{"compound": "NiCa₂O₃Br", "space_group": "No. 129", "method": "optB86b-vdW", "calculated energy band gap [eV]": 0.00}
{"compound": "Ag5PdAl9", "space_group": "R3", "method": "HSE12s+SOC", "calculated energy band gap [eV]": 0.00}
{"compound": "Ba2CaNAs", "space_group": "P4/mmm", "method": "B1WC", "calculated energy band gap [eV]": 0.34}
{"compound": "L12 Co₃V", "method": "MS-B86bl", "calculated energy band gap [eV]": 0.00}
{"compound": "BiIn", "space_group": "No. 187", "system": "+1% uniaxial strain along [0001]", "method": "rev-vdW-DF2", "calculated energy band gap [eV]": 0.00}
{"compound": "GaNbF₃", "space_group": "No. 221", "method": "LDA (VWN)", "calculated energy band gap [eV]": 0.00}
{"compound": "B1 CdS", "system": "+3.6% biaxial strain in the (111) plane, other dimensions held", "method": "SCAN+rVV10", "calculated energy band gap [eV]": 0.55, "measured": "unstrained CdS (β): band gap = 2.5 eV (single crystal)"}
{"compound": "Ti2Cl3Br3", "space_group": "Amm2", "system": "+3% biaxial strain in the (010) plane", "method": "r²SCAN+D3(BJ)", "calculated energy band gap [eV]": 0.48}
{"compound": "RuCaC", "space_group": "No. 129", "system": "on the lattice of CaFeC", "method": "DFT-HSE06", "calculated energy band gap [eV]": 0.00}
{"compound": "Ga₂NP", "space_group": "No. 160", "system": "at 8 GPa", "method": "DFT-HSE06", "calculated energy band gap [eV]": 0.00}
{"compound": "grattarolaite (Fe₃PO₇)", "space_group": "No. 160", "method": "DFT-HSE06", "remark": "not the ground state", "calculated energy band gap [eV]": 3.15}
{"compound": "Cd5SSe4", "space_group": "I4/m", "method": "DFT (LDA)", "calculated energy band gap [eV]": 0.00}